First-principles data

Formula  Space group  Method  Remark  Result
HfN3Zr2  C2/m, #12  MACE-MPA-0 (machine-learned potential)  -  modulus of rigidity (Hill average) 130.8 GPa; Young's modulus (Voigt–Reuss–Hill average) 335.8 GPa; isotropic Poisson ratio (VRH) 0.284; longitudinal wave velocity of the polycrystalline aggregate 6.841 km s⁻¹; transverse sound velocity vt of the polycrystalline aggregate 3.758 km s⁻¹; θD^el 544.1 K
CoFe2Ni  Pmma, #51  MEAM (force field)  doubtful: it relaxed to a cell whose proportions differ from the given one's by over 8%  modulus of rigidity (Hill average) 69.73 GPa; Young's modulus (Voigt–Reuss–Hill average) 188.4 GPa; isotropic Poisson ratio (VRH) 0.351; longitudinal wave velocity of the polycrystalline aggregate 6.049 km s⁻¹; transverse sound velocity vt of the polycrystalline aggregate 2.898 km s⁻¹; θD^el 430.2 K
Al2O5Sn  Cmcm, #63  MACE-MPA-0 (machine-learned potential)  -  modulus of rigidity (Hill average) 78.92 GPa; Young's modulus (Voigt–Reuss–Hill average) 205.6 GPa; largest normal-mode wavenumber at the simulation cell's Brillouin-zone center 819.4 cm⁻¹; isotropic Poisson ratio (VRH) 0.302; longitudinal wave velocity of the polycrystalline aggregate 7.744 km s⁻¹; transverse sound velocity vt of the polycrystalline aggregate 4.121 km s⁻¹
Al3O6Sc  R3, #146  SevenNet-l3i5 (machine-learned potential)  -  modulus of rigidity (Hill average) 111.3 GPa; Young's modulus (Voigt–Reuss–Hill average) 283.5 GPa; second-order elastic constant C11 385.6 GPa; second-order elastic constant C12 162.3 GPa; second-order elastic constant C13 112.4 GPa; second-order elastic constant C33 345.2 GPa
Hf3O8Zr  P1, #1  MACE-MPA-0+D3(BJ) (machine-learned potential)  -  modulus of rigidity (Hill average) 106.3 GPa; Young's modulus (Voigt–Reuss–Hill average) 273.8 GPa; largest normal-mode wavenumber at the simulation cell's Brillouin-zone center 706.3 cm⁻¹; excess enthalpy over a mechanical mixture of Pca21 ZrO2 and Pca21 HfO2 1.898 meV atom⁻¹; isotropic Poisson ratio (VRH) 0.288; longitudinal wave velocity of the polycrystalline aggregate 6.189 km s⁻¹
Mg4O5Zn  Immm, #71  rigid-ion Morse (force field)  -  modulus of rigidity (Hill average) 103.1 GPa; Young's modulus (Voigt–Reuss–Hill average) 257.8 GPa; isotropic Poisson ratio (VRH) 0.251; longitudinal wave velocity of the polycrystalline aggregate 8.515 km s⁻¹; transverse sound velocity vt of the polycrystalline aggregate 4.913 km s⁻¹; θD^el 768.6 K
Al2InO6Sc  R3, #146  SevenNet-0 (machine-learned potential)  -  modulus of rigidity (Hill average) 86.48 GPa; Young's modulus (Voigt–Reuss–Hill average) 222.0 GPa; largest normal-mode wavenumber at the simulation cell's Brillouin-zone center 665.7 cm⁻¹; excess enthalpy over a mechanical mixture of R3c ScAlO3 and R3c InAlO3 6.534 meV atom⁻¹; isotropic Poisson ratio (VRH) 0.283; longitudinal wave velocity of the polycrystalline aggregate 7.577 km s⁻¹
InN5Sc4  I4/mmm, #139  PBE  -  modulus of rigidity (Hill average) 133.8 GPa; Young's modulus (Voigt–Reuss–Hill average) 324.9 GPa; second-order elastic constant C11 390.9 GPa; second-order elastic constant C12 72.29 GPa; second-order elastic constant C13 112.6 GPa